Calculated properties

| Crystal | Symmetry | Case | Functional | Result |
|---|---|---|---|---|
| GaFe<sub>3</sub>Mn<sub>3</sub>Ge | P4mm | +2.25% biaxial strain in the (001) plane, other dimensions held | GGA-PBE | nearest-neighbor distance averaged over all atoms 2.601 Å; distance from manganese to the closest atom in its first coordination shell 2.608 Å; d<sub>max</sub> from Mn to its first coordination shell 2.632 Å |
| GeSi<sub>3</sub>O<sub>8</sub> | P2/m | +2% biaxial strain in the (010) plane | GGA-PBEsol | length of lattice vector a 4.333 Å; lattice parameter b 2.702 Å; lattice parameter c 8.691 Å; density 4.649 g/cm³; nearest-neighbor distance averaged over all atoms 1.792 Å; distance from germanium to the closest atom in its first coordination shell 1.840 Å |